Calculated properties

According to DFT (PBEsol), C11b HfPd₂ has a lowest optical phonon at the zone centre (negative if imaginary) of 136.4 cm⁻¹.

According to hybrid DFT (HSE06), BeTe [P4₂/mnm] has a calculated smallest direct gap of 2.949 eV. When BeTe (zinc blende, F-43m) is measured, the smallest direct gap is 4.1 eV (300 K, optical reflection).